1. monoclinic HfO2 (P21/c), Y on Hf's site next to Y on Hf's site, charge -1, spin 1/2, about C1 symmetry: DFT-HSE06 (remark: a lower, rearranged state exists) total hafnium spin population -0.02 electrons, total oxygen spin population 1.03 electrons, total yttrium spin population -0.01 electrons